First-principles data

Compound  Symmetry  Functional  Result
TiRu2Ge  P4/mmm, no. 123  r2SCAN  elastic constant (C11) 382 GPa; elastic constant (C12) 190 GPa; elastic constant (C13) 162 GPa; elastic constant (C33) 404 GPa; elastic constant (C44) 120 GPa; elastic constant (C66) 155 GPa
AlNb2Sb3  P-4m2, no. 115  r2SCAN  elastic constant (C11) 215 GPa; elastic constant (C12) 81.2 GPa; elastic constant (C13) 59.6 GPa; elastic constant (C33) 269 GPa; elastic constant (C44) 76.9 GPa; elastic constant (C66) 113 GPa
Na2SrV4O12  P4/nbm  r2SCAN  elastic constant (C11) 87.3 GPa; elastic constant (C12) 29.3 GPa; elastic constant (C13) 28.9 GPa; elastic constant (C33) 59.1 GPa; elastic constant (C44) 30.2 GPa; elastic constant (C66) 25.1 GPa
Sr2SiN2  Cmce, no. 64  r2SCAN  elastic constant (C11) 115 GPa; elastic constant (C12) 44.6 GPa; elastic constant (C13) 24.2 GPa; elastic constant (C22) 153 GPa; elastic constant (C23) 53.2 GPa; elastic constant (C33) 134 GPa
chromous orthosilicate (Cr2SiO4)  Fddd, no. 70  r2SCAN+U  elastic constant (C44) 34.0 GPa; elastic constant (C55) 95.1 GPa; elastic constant (C66) 60.0 GPa
BaCoP2O8  R-3, no. 148  r2SCAN+U  elastic constant (C11) 177 GPa; elastic constant (C12) 36.7 GPa; elastic constant (C13) 44.7 GPa; elastic constant (C33) 74.4 GPa; elastic constant (C44) 53.2 GPa; elastic constant (C14) 19.5 GPa
MgV2O4  I41/a  r2SCAN+U  elastic constant (C16) -1.6 GPa
PtMg11Y  C2/m, no. 12  r2SCAN  elastic constant (C44) 44.3 GPa; elastic constant (C55) 32.9 GPa; elastic constant (C66) 23.9 GPa; elastic constant (C15) 1.7 GPa; elastic constant (C25) -4.5 GPa; elastic constant (C35) -2.5 GPa
Nb6P2N  C2/m, no. 12  r2SCAN  elastic constant (C44) 123 GPa; elastic constant (C55) 122 GPa; elastic constant (C66) 139 GPa; elastic constant (C15) 3.8 GPa; elastic constant (C25) 6.5 GPa; elastic constant (C35) -10.7 GPa
C8H14O12Zn  P-1, no. 2  r2SCAN+rVV10  elastic constant (C24) 1.5 GPa; elastic constant (C25) -1.4 GPa; elastic constant (C26) 0.8 GPa; elastic constant (C34) 11.7 GPa; elastic constant (C35) -6.8 GPa; elastic constant (C36) 10.1 GPa
C30H22Br8Cd2N4O12  P-1, no. 2  r2SCAN+rVV10  elastic constant (C44) 7.7 GPa; elastic constant (C55) 4.3 GPa; elastic constant (C66) 4.7 GPa; elastic constant (C14) 0.7 GPa; elastic constant (C15) -2.2 GPa; elastic constant (C16) -4.0 GPa
C22H24N6O12Zn2  P-1  r2SCAN+rVV10  elastic constant (C24) -5.1 GPa; elastic constant (C25) 3.0 GPa; elastic constant (C26) -19.8 GPa; elastic constant (C34) -7.7 GPa; elastic constant (C35) 2.0 GPa; elastic constant (C36) -9.0 GPa
Ca2Pt3Al9  Cmcm  r2SCAN  elastic constant (C44) 90.0 GPa; elastic constant (C55) 85.7 GPa; elastic constant (C66) 80.1 GPa
Rh2LaSb  R-3m, no. 166  r2SCAN  elastic constant (C11) 167 GPa; elastic constant (C12) 75.4 GPa; elastic constant (C13) 71.0 GPa; elastic constant (C33) 112 GPa; elastic constant (C44) 15.7 GPa; elastic constant (C14) -8.3 GPa
K3GeTe3  C2/c, no. 15  r2SCAN+rVV10  elastic constant (C46) 1.7 GPa
In3Cs  I-4m2, no. 119  r2SCAN  elastic constant (C11) 55.2 GPa; elastic constant (C12) 6.8 GPa; elastic constant (C13) 12.0 GPa; elastic constant (C33) 56.9 GPa; elastic constant (C44) 16.0 GPa; elastic constant (C66) 8.0 GPa
Pd3Ca2O8  C2/m, no. 12  r2SCAN  elastic constant (C46) -2.8 GPa
C13H13ClN4O  P-1, no. 2  r2SCAN+rVV10  elastic constant (C44) 9.6 GPa; elastic constant (C55) 5.5 GPa; elastic constant (C66) 8.8 GPa; elastic constant (C14) -2.7 GPa; elastic constant (C15) 2.0 GPa; elastic constant (C16) -6.4 GPa
AgTeSe3  C2/m  r2SCAN+rVV10  elastic constant (C46) 1.2 GPa
W2SeS3  Pm  r2SCAN+rVV10  elastic constant (C44) 14.9 GPa; elastic constant (C55) 15.1 GPa; elastic constant (C66) 93.2 GPa; elastic constant (C15) 3.8 GPa; elastic constant (C25) -3.7 GPa; elastic constant (C35) 0.1 GPa
HfRh2Ge  I4/mmm, no. 139  r2SCAN  elastic constant (C11) 251 GPa; elastic constant (C12) 217 GPa; elastic constant (C13) 160 GPa; elastic constant (C33) 318 GPa; elastic constant (C44) 49.3 GPa; elastic constant (C66) 162 GPa
Y2RuRhGa  Imm2  r2SCAN  elastic constant (C11) 178 GPa; elastic constant (C12) 90.5 GPa; elastic constant (C13) 110 GPa; elastic constant (C22) 174 GPa; elastic constant (C23) 56.0 GPa; elastic constant (C33) 196 GPa
ErBa2Cl7  P2_1/c, no. 14  r2SCAN+rVV10  elastic constant (C44) 19.8 GPa; elastic constant (C55) 17.1 GPa; elastic constant (C66) 16.9 GPa; elastic constant (C15) -0.2 GPa; elastic constant (C25) -0.6 GPa; elastic constant (C35) 1.2 GPa
ZnIr2Hf  P4/mmm, no. 123  r2SCAN  elastic constant (C11) 311 GPa; elastic constant (C12) 168 GPa; elastic constant (C13) 202 GPa; elastic constant (C33) 297 GPa; elastic constant (C44) 110 GPa; elastic constant (C66) 137 GPa